crystal & space group & case & functional & result \\
\hline
Ra$_2$PbTeO$_6$ & Fm$\bar{3}$m & - & r2SCAN+rVV10 & average electron effective mass 0.36 m_0 \\
Sn$_5$Ge$_5$Si$_2$ & Pm & antimony replacing germanium (next to 2 Ge and 2 Sn), 1 in 10 & r2SCAN meta-GGA & a 7.431 Å; lattice constant b 4.317 Å; cell length c 10.47 Å; average nearest-neighbor distance at the 4-coordinate dopant site 2.799 Å; relative variation of the volume per atom 2.821 % \\